Computed values

2H-WSe$_2$, Co$_{W}$ by r2SCAN+rVV10 => distance from the Co atom to its nearest neighbour, Se (charge 0) 2.37 Å, displacement of the Co atom from the lattice site (charge 0) 0.24 Å